Crystal; Symmetry; System; Method; Remark; Result
gas-phase EI fragmentation pathway ZnFI + e⁻ → ZnF + I⁺ + 2e⁻; -; -; ωB97M-V//ωB97X-D3(BJ); not checked against measurements; thermochemical threshold at 0 K 13.51 eV
antipolar Pbca Hf₀.₅Zr₀.₅O₂ co-doped with 12.5% La and 6.25% Si on the cation sublattice and charge-compensated by 3.12% vacancies on the O sublattice; -; 0 GPa, Hf₁₃Zr₁₃La₄Si₂O₆₂ quasirandom supercell, single configuration; r2SCAN+rVV10; -; "effective coordination number of Si 4.4; mean bond length around Si 1.691 Å; effective coordination number of O 2.9; mean bond length around O 2.087 Å"
CH3CHCH2 adsorbed on Al/Rh-terminated RhAl(110); -; -; RPBE//rev-vdW-DF2; the same calculation in rev-vdW-DF2 missed its lab check; "surface binding energy of the adsorbate, E_b (negative if bound) -0.20 eV; ΔE_form (ref. CH₄(g) and H₂(g)) 2.83 eV"
a single Ag adatom on Ir(111); -; -; RPBE; the same calculation in r2SCAN+rVV10 missed its lab check on barriers; E_d (hopping, easiest direction) 0.087 eV
CNH* on Co(0001); -; -; optB88-vdW//rev-vdW-DF2; the same calculation in rev-vdW-DF2 missed its lab check; ΔE_form with CH₄, NH₃ and H₂ gases as the energy reference 1.74 eV
S substituting for Co at the coincidence interface of Si-terminated CoSi2(111) with Ti(0001); -; one impurity atom per 0.86 nm², near-coincidence match of 7:12 surface cells, in-plane rotation 10.9°, misfit accommodated by straining the titanium -2.2% and -2.2%; RPBE; "not checked against measurements; an idealized interface, with no sites tried inside the Ti; the partner has distorted; a lower, rearranged form isn't counted; the interface was relaxed in a higher electronic state"; segregation energy at the most stable site, relative to a substitutional site in bulk CoSi₂ (negative = favorable segregation) -0.25 eV
P4mm BaTiO₃(001) slab between two RuO₂-terminated SrRuO₃(001) electrodes held at the same potential; -; 25 cation planes thick, ending in BaO, cubic perovskite SrRuO3 strained to fit the film, abrupt single-domain model, planes counted from the interface that the polarization points away from; r2SCAN+rVV10; not checked against measurements; "average Bader charge of the cations in cation plane 13 1.56 e; average Bader charge of the cations in cation plane 14 2.30 e; average Bader charge of the cations in cation plane 15 1.56 e; average Bader charge of the cations in cation plane 16 2.30 e; average Bader charge of the cations in cation plane 17 1.56 e; average Bader charge of the cations in cation plane 18 2.30 e"
amorphous phase of Ta₂O₅; -; one N2 molecule, bottleneck of one cell, ring = 5 Ta + 5 O, d(bottleneck center–nearest atom) = 1.58 Å in the unperturbed host, guest–host d_min = 2.21 Å for N···O; r2SCAN on r2SCAN+rVV10 geometries; "not checked against measurements; a learned potential made the glass; bonds of the glass change"; "E_a for permeation (highest transition state on the easiest route through the glass vs. the free gas) 4.18 eV; migration barrier from the lowest-energy site to the highest saddle point on the most favorable path through the glass 3.14 eV"
W₅Si₃; I4/mcm, No. 140; Cl replacing Si, Si at the 8h position; RPBE + defect scattering theory; "not checked against measurements; spin-orbit coupling would change it"; Δρ_0,avg/c in the dilute limit 40.0 μΩ cm per at.%
gas-phase dissociative ionization e⁻ + Si(SiMe3)Cl2 → SiCl2 + SiMe3⁺ + 2 e⁻; -; -; PBE0-D3(BJ)//ωB97X-D3(BJ); not checked against measurements; thermochemical threshold at 0 K 8.18 eV
SOCl₂ adsorbed on hydroxylated monoclinic ZrO₂(1̄11) with 4.5 × 10¹⁴ bridging OH per cm²; -; coverage 0.75 per nm², reacted: split into SO (on O and Zr), HCl (with H from the surface, on Zr) and Cl (on Zr), 2 S-Cl bonds opened; rev-vdW-DF2//r2SCAN+rVV10; "not checked against measurements; other products may be lower"; energy of reactive adsorption from the gas phase, negative for exothermic adsorption -2.39 eV
CH3C(CH3)O adsorbed on Mo(110); -; -; RPBE//rev-vdW-DF2; the same calculation in rev-vdW-DF2 missed its lab check; "surface binding energy of the adsorbate, E_b (negative if bound) -0.70 eV; ΔE_form with CH₄, H₂O and H₂ gases as the energy reference 2.48 eV"